Cd4S2SeTe [Pm]
functional: DFT (PBEsol)
smallest first-neighbour distance of tellurium: 2.748 Å
longest center-to-vertex distance in the Te coordination polyhedron: 2.798 Å

Hf₂ZrS₆ [P3̄m1], +3% shear, axes [112̄0] and [11̄00]
functional: DFT-LDA
orientationally averaged effective hole mass (harmonic average): 0.594 m0